DFT results

RuCoAl₂ (I4₁/amd) was studied in PBEsol, where its density of states N(E) averaged over approximately E_F ± 0.4 eV equals 0.559 states/eV per atom and its energy relative to the P4/mmm ordering with 33% unlike pairs equals -6.490 meV/atom.
Within LDA, MoV₃O₈ (Cm) (P = 6 GPa) is found to have a density of states N(E) averaged over approximately E_F ± 0.4 eV of 0.402 states/eV per atom.
Within PBE+rVV10L, As (arsenic) (Imma) (P = 2 GPa) is found to have a density of states N(E) averaged over approximately E_F ± 0.4 eV of 0.145 states/eV per atom.
Within PBE, La4Ni3O8 (I4/mmm) (remark: doubtful) is found to have a density of states N(E) averaged over approximately E_F ± 0.4 eV of 0.252 states/eV per atom.